First-principles data

compound & space group & case & method & remark & result \\
\hline
cyclo[CCHCHCHCHCH](a) → cyclo[CCCHCHCHCH](a) + H(a) step on a Mo3Si(110) slab with Si termination & - & - & optB88-vdW//rev-vdW-DF2 & the same calculation in rev-vdW-DF2 missed its lab check & activation barrier from the adsorbed reactant 0.81 eV \\
α-quartz silicon(IV) oxide & - & pair made of potassium in an interstitial position and carbon at the silicon position, C1-symmetric defect with net charge 0 & RPBE at r²SCAN's lattice & - & bond length C-O (the shortest at the defect) 1.331 Å \\
gas-phase abstraction Cu(acac)2 + CH3 → Cu(CH3C(O)CHC(CH2)O)(acac) + CH4 & - & acac: acetylacetonate & transition-state theory with Eckart tunneling on PBE0-D3(BJ)//ωB97X-D3(BJ) & not checked against measurements & log10 of the rate constant in cm³ molecule⁻¹ s⁻¹ (100 °C, high-pressure limit) -15.3; log10 of the rate constant in cm³ molecule⁻¹ s⁻¹ (200 °C, high-pressure limit) -14.8; log10 of the rate constant in cm³ molecule⁻¹ s⁻¹ (300 °C, high-pressure limit) -14.4; log10 of the rate constant in cm³ molecule⁻¹ s⁻¹ (400 °C, high-pressure limit) -14.1 \\
Si–Si bond scission by OH⁻ in water for the silicon model cluster Si(SiH3)2(OH)–SiH3 & - & 1 further explicit water, etchant at 1 mol/L, associative path & ωB97M-V/SMD//B3LYP-D4 & this method missed its lab check; with so few waters the separated reactants lie too high, so the etchant seems too reactive & Gibbs energy of the product complex relative to the separated reactants (25 °C) -111.4 kJ/mol \\
bare CoSi2(111), ending in a Si-Co-Si trilayer & - & C atom (in CHO; bonded to H and O, and to Co of the surface) of reacted HCOOH (split into OH (on Si) and CHO (on Co and Si)), coverage 0.91 per nm² & PBEsol ΔSCF on r²SCAN+rVV10 geometries & its lab check passed, but had no case like this; other products may be lower & core-level C 1s binding energy (from the Fermi level, calibrated to one measured line) 284.97 eV \\
Ru & P63/mmc & O trapped at a vacancy, O next to 3 Ru & r²SCAN & rough, from a coarse k-mesh & relaxation volume 0.1 Å³ \\
a-TiO2 slab with 4.1 surface OH per nm² & - & reaction [C4H9S]* + Ru(tmm)(CO)3 → [C4H9S]Ru(tmm)(CO)2* + CO (Ru(tmm)(CO)3 = tricarbonyl(trimethylenemethane)ruthenium) at a full inhibitor layer of butanethiol (bound by BuSH + OH* → C4H9S* + H2O; 2.7 per nm²), less one molecule per cell,, 1.46 nm² supercell, gas pressure 10 Pa & transition-state theory on r²SCAN+rVV10 & not checked against measurements; one patch of a glass that a learned potential made; with estimated vibrations & Arrhenius activation energy of desorption of the gaseous product (250 °C) 0.18 eV; log10 of the prefactor of desorption of the gaseous product in s⁻¹ (250 °C) 14.3; log10 of the rate constant of desorption of the gaseous product in s⁻¹ (250 °C) 12.6 \\
gas-phase negative ion formation via e⁻ + SnFI3 → SnFI2 + I⁻ & - & - & CCSD(T)//ωB97X-D3(BJ) & not checked against measurements & thermochemical threshold energy at 0 K -0.62 eV \\
gas-phase dissociative ionization e⁻ + GaBr3(PMe3) → GaBr2(PMe3)⁺ + Br + 2 e⁻ & - & - & ωB97M-V//ωB97X-D3(BJ) & not checked against measurements & thermochemical threshold energy at 0 K 9.72 eV \\
tungsten silicide (WSi2) & I4/mmm & V_Si–B complex, B coordination: 5 Si + 5 W, incl. E_f(V_Si) vs. elemental Si, B source: B2H6, H2 released & PBEsol on rescaled r²SCAN geometries & not checked against measurements; vacancy energies converge slowly with the cell's size in this crystal & solution energy (without zero-point energy) 1.60 eV; solution energy (with zero-point energy from r2SCAN) 1.22 eV \\
gas-phase dissociation Rh(allyl)⁺ → Rh⁺ + allyl & - & - & ωB97M-V//ωB97X-D3(BJ) & not checked against measurements; unsure, as CCSD(T) disagrees; an atom's spin-orbit lowering may be too small & dissociation energy at 0 K 3.33 eV \\
a-In-Ga-O (cation ratio In:Ga = 1:2) & - & Ga atom (bonded to 5 O; 3.90 Å from the defect) at interstitial H (charge -1; as H on metal; nearest metals Ga at 1.5 Å, Ga at 2.2 Å, Ga at 2.8 Å, Ga at 3.1 Å and Ga at 3.7 Å) & LAK on r²SCAN geometries & such values missed their lab check; a learned potential made the glass; usually not the lowest form at this charge; includes a lasting rearrangement of the glass & quadrupole coupling C_Q of ⁷¹Ga -20.3 MHz \\
gaseous SiH2(iPr) & - & name: dihydrido(isopropyl)silicon & ωB97M-V//ωB97X-D3(BJ) & not checked against measurements & vertical ionization energy 7.85 eV; adiabatic ionization energy 6.81 eV; vertical electron affinity 0.77 eV; anion vertical detachment energy 1.78 eV \\
one Ar atom on free-standing monolayer 1H-MoS2 with one Mo vacancy & - & - & r²SCAN+rVV10 & r2SCAN+rVV10 missed its lab check on the few such cases measured & energy relative to the free gas (at the transition state for passing through) 4.20 eV; adsorption energy (in its physisorption well, negative if bound) -0.092 eV \\
interstitial H in amorphous In-Ga-Zn oxide (In:Ga:Zn = 1:3:2) & - & charge +1, as a hydroxyl whose O is bonded to Ga at 1.95 Å, Zn at 2.00 Å, Zn at 2.22 Å, with the next O 1.63 Å from H & r²SCAN & a learned potential made the glass; this method's wavenumbers just missed their lab check & harmonic O-H stretch wavenumber 2996 cm-1; O-H bond length 1.003 Å; Bader charge of H 0.62 e \\
neutral N atom interacting with a neutral Tl atom in vacuum & - & state: lowest found, energy reference: free atoms & scalar-relativistic PBE0 & not checked against measurements; lacks spin-orbit coupling, which matters here & interaction energy (1.4 Å apart) 7.966 eV; interaction energy (1.5 Å apart) 4.282 eV; interaction energy (1.6 Å apart) 2.130 eV; interaction energy (1.8 Å apart) -0.418 eV; interaction energy (2 Å apart) -1.312 eV \\